DFT results

Compound; Space group; System; Method; Remark; Result; measured
NiCu₂SiO₄; #10; +1.6% [001] uniaxial strain; MACE-MPA-0 (machine-learned potential); -; lowest zone-center optical phonon frequency (negative if imaginary) 97.99 cm-1; -
beta-tellurium(VI) oxide; -; -0.8% equibiaxial strain in (10-10); GGA-PBEsol; -; "lowest zone-center optical phonon frequency (negative if imaginary) 198.2 cm-1; mean clamped-ion dielectric constant 5.286; directionally averaged long-wavelength refractive index 2.299"; -
IrHf₂Si₂; #71; -; GGA-PBEsol; -; lowest zone-center optical phonon frequency (negative if imaginary) 116.8 cm-1; -
ilmenite VCoO₃; #148; -; PET-OMat-S (machine-learned potential); -; lowest zone-center optical phonon frequency (negative if imaginary) -216.7 cm-1; -
CaLi₄Sb₂; #166; -; PET-OMAD-S (machine-learned potential); -; lowest zone-center optical phonon frequency (negative if imaginary) 67.77 cm-1; -
AlC₂; #191; constrained to the AlB₂ lattice; SOGGA; -; lowest zone-center optical phonon frequency (negative if imaginary) -1052 cm-1; -
InCu₂; #227; -; PET-OMat-S (machine-learned potential); -; lowest zone-center optical phonon frequency (negative if imaginary) 73.27 cm-1; -
AgTiZr; #107; +2% [100] uniaxial strain; r²SCAN; -; lowest zone-center optical phonon frequency (negative if imaginary) 122.5 cm-1; -
stannite InZn₂CuS₄; -; +0.8% [110] uniaxial strain; GGA-PBEsol; -; lowest zone-center optical phonon frequency (negative if imaginary) 81.40 cm-1; -
GaIn₂As₃; #44; -; r²SCAN; -; "lowest zone-center optical phonon frequency (negative if imaginary) 55.67 cm-1; lattice thermal conductivity at 300 K, averaged over x, y and z 17.17 W/mK; isotopically pure lattice thermal conductivity κ_pure at 300 K, averaged over x, y and z 17.23 W/mK"; -
RuAsTe; P21/c; +1.8% shear strain between [100] and [010]; MACE-MPA-0 (machine-learned potential); -; lowest zone-center optical phonon frequency (negative if imaginary) 88.37 cm-1; -
wurtzite BeO; P63mc; +1.8% shear strain between [11-20] and [0001]; r²SCAN; -; "lowest zone-center optical phonon frequency (negative if imaginary) 338.0 cm-1; lattice thermal conductivity at 300 K, averaged over x, y and z 343.7 W/mK; 300 K lattice thermal conductivity (LTC) transverse to the c axis 344.8 W/mK; c-axis lattice thermal conductivity at 300 K 341.5 W/mK; isotopically pure lattice thermal conductivity κ_pure at 300 K, averaged over x, y and z 351.5 W/mK"; "unstrained BeO (P63mc): thermal conductivity = 2.5 W/(cm K) (approximate); unstrained BeO (bromellite, P63mc): thermal conductivity = 370 W/(m K) (in the basal plane); unstrained BeO (wurtzite, P63mc): thermal conductivity = 250 W/(m K) (ceramic)"
AlIr₂VY; #119; -; GGA-PBEsol; -; lowest zone-center optical phonon frequency (negative if imaginary) 109.7 cm-1; -
AlFrS₂; #15; -; PET-MAD-S 1.6+D3(BJ) (machine-learned potential); -; lowest zone-center optical phonon frequency (negative if imaginary) 29.97 cm-1; -
Al₂InNSb₂; #44; -; GGA-PBEsol; -; lowest zone-center optical phonon frequency (negative if imaginary) 59.42 cm-1; -
NbAu₃Te₄; #215; -2% equibiaxial strain in (110); r²SCAN; -; "lowest zone-center optical phonon frequency (negative if imaginary) 34.30 cm-1; mean clamped-ion dielectric constant 10.09; directionally averaged long-wavelength refractive index 3.176"; -
SnSe; P3m1; -2.4% biaxial strain in the (0001) plane; r2SCAN+rVV10; -; lowest zone-center optical phonon frequency (negative if imaginary) 151.2 cm-1; -
CrB-type VB; Cmcm; -0.8% uniaxial strain along [010]; HISS; -; lowest zone-center optical phonon frequency (negative if imaginary) 250.9 cm-1; -
Al₂TeS₄; #12; -; rVV10; -; lowest zone-center optical phonon frequency (negative if imaginary) 55.65 cm-1; -
ZnFr₄As₂; #166; -; GGA-PBEsol; -; lowest zone-center optical phonon frequency (negative if imaginary) 24.06 cm-1; -
InHf₅; #189; -; PET-OMat-S (machine-learned potential); -; lowest zone-center optical phonon frequency (negative if imaginary) 66.93 cm-1; -
galena (PbS); Fm-3m; +1% uniaxial strain along [110], other dimensions held; MACE-MPA-0 (machine-learned potential); -; lowest zone-center optical phonon frequency (negative if imaginary) -31.03 cm-1; -
PbCoFeTa; #216; -; r²SCAN; doubtful; lowest zone-center optical phonon frequency (negative if imaginary) 128.6 cm-1; -
PdPtSi; #129; -; HSE06; -; lowest zone-center optical phonon frequency (negative if imaginary) 30.76 cm-1; -